DFT results

HfFe3B2 (P6/mmm) was studied in PBE, where its bulk modulus B0 equals 239 GPa. PtSbAs (P213) was studied in r2SCAN, where its bulk modulus B0 equals 133 GPa. Within r2SCAN, YTa2Ni9 (R-3m) is found to have a bulk modulus B0 of 206 GPa. La2Ir3Si3 (I-4m2) was studied in PBE, where its bulk modulus B0 equals 144 GPa. Cr3Mn4C3 (P63mc) (spin polarization neglected) was studied in PBE, where its bulk modulus B0 equals 309 GPa. CeCo3B2 (P6/mmm) (no spin) was studied in r2SCAN, where its bulk modulus B0 equals 225 GPa. Within r2SCAN, MnCo (Pm-3m) is found to have a bulk modulus B0 of 206 GPa. SrGdBi (I4/mmm) was studied in r2SCAN+rVV10, where its bulk modulus B0 equals 40 GPa. Within r2SCAN+rVV10, K2ZnO2 (Ibam) is found to have a bulk modulus B0 of 55 GPa. HoTa3WC5 (R3m) (spin polarization neglected) was studied in PBE, where its bulk modulus B0 equals 282 GPa. Within r2SCAN+rVV10, Th2N2Te (I4/mmm) is found to have a bulk modulus B0 of 87 GPa. Within r2SCAN, BaRuSi (P4/nmm) is found to have a bulk modulus B0 of 24 GPa.